tetragonal La2CoO4 in I4/mmm was studied in r2SCAN+rVV10, where its DOS within ~0.2 eV of E_F equals 0.171 states/eV per atom, its near-E_F spin polarization equals -36.18 % and its max. atomic spin moment m_s equals 2.085 μB. As measured, La2CoO4 (Cmce) has an ordered moment of 2.9 μB (for Co).
Within PBE, Ga2Hf3C4P in R3m is found to have a DOS within ~0.2 eV of E_F of 0.228 states/eV per atom.
orthorhombic Hg2Cd2SeSTe2 in Pmm2 (lattice parameters set to Hg2Zn2SeSTe2 values) was studied in PW91, where its computed band gap equals 0.0 eV.
Within PBE, cubic CsPbF3 in Pm-3m (-0.75% biaxial strain in the (001) plane) (remark: doubtful; without LO-TO splitting) is found to have a maximum zone-center phonon frequency (no LO-TO splitting) of 172 cm^-1.
Within PBE, Al2PSb in R3m is found to have an E_f of -0.3 eV atom⁻¹.
cubic beryllium telluride in Fm-3m was studied in WC, where its volume equals 19 Å^3/atom.
2H-copper indium oxide in P63/mmc ([11-20]–[0001] shear strain: +3.6%) was studied in vdW-DF-cx, where its strain energy equals 0.680 meV atom⁻¹ and its shear component of the stress tensor equals 0.437 GPa.
Al2B3N5 in R3m (on the lattice of Sb2B3N5) was studied in PBEsol, where its DOS within ~0.2 eV of E_F equals 0.233 states/eV per atom.